Computed values

r²SCAN run on fluorinated monoclinic HfO2(001), with 7.6 bridging F per nm², recoil ejection of HfF from the surface, kick along the outward normal to the group HfF as a whole with ligands that it shared with its neighbours, which has 4 Hf-O, 1 Hf-F and 1 F-Hf bonds to the surface and whose Hf lies 1.13 Å below the highest atom, 1.06 nm² cell at 0 K finished: mean Bader charge of the F bonded to it (before the kick) = -0.76 e, mean Bader charge of the Hf bonded to it (before the kick) = 2.66 e, mean Bader charge of the O bonded to it (before the kick) = -1.28 e